{"formula": "O_i in a melt-quenched a-InGaZnO4 model, dT/dt = -3 K/ps during the quench", "case": "charge 0, as a peroxide ion, with O bonded to Ga at 1.98 Å, In at 2.39 Å, In at 2.48 Å, and O bonded to Zn at 2.09 Å, Zn at 2.12 Å, Ga at 2.13 Å", "xc": "r2SCAN", "remark": "a learned potential made the glass", "O–O bond distance [Å]": 1.486, "largest harmonic vibrational wavenumber with only the defect atoms free to move [cm-1]": 866, "average Bader charge of those O atoms [e]": -0.72}